Simulation summary

Formula; Space group; Case; Theory; Shortest O-Ir distance [Å]; Displacement of O off the lattice site [Å]
Ir; Fm-3m, no. 225; chlorine-oxygen complex with each atom occupying its own iridium vacancy in an off-centre position, 108-site supercell, 4.36 Å apart, on lattice sites 4.72 Å apart, sharing no host neighbours, Cl beside 3 Ir, O beside 3 Ir; r²SCAN; 2.00; 1.15